Simulation summary

Within SevenNet-0 (machine-learned potential), the (11-20) surface of MgZn3O4 (space group R3m, No. 160) (4.8 Å thick film) is found to have a surface energy of 1.01 J/m2. The (010) surface of TaNbP2 (space group Cm, No. 8) (5.0 Å thick film) was studied in PET-OMat-S (machine-learned potential), where its surface energy equals 2.60 J/m2. Within PET-MAD-S 1.6 (machine-learned potential), the (110) surface of InSb-I (9.4 Å thick film) is found to have a surface energy of 0.47 J/m2. The (11-20) surface of LuCuS2 (space group P3m1, No. 156) (3.8 Å thick film) was studied in PET-OMAD-S (machine-learned potential), where its surface energy equals 0.57 J/m2.